{"compound": "orthorhombic MoWN2", "space_group": "Pmc2_1, #26", "system": "ε_biax = -1.6% in the (010) plane", "method": "PET-MAD-S 1.6 (machine-learned potential)", "energy relative to the unstrained cell [meV/atom]": 8.961, "mean in-plane stress, positive in tension [GPa]": -8.938}
{"compound": "GaInNAs", "space_group": "P3m1", "method": "PBE", "formation energy [eV/atom]": -0.1}
{"compound": "rhombohedral Ga2In5Sb7", "space_group": "R3m, #160", "method": "PBE", "volume [Å³/atom]": 35}
{"compound": "hcp Co", "space_group": "P63/mmc", "system": "+1.6% biaxial strain in the (0001) plane", "method": "PBEsol", "remark": "doubtful", "mean Fermi velocity [10⁵ m/s]": 3.467, "energy relative to the unstrained cell [meV/atom]": 8.612}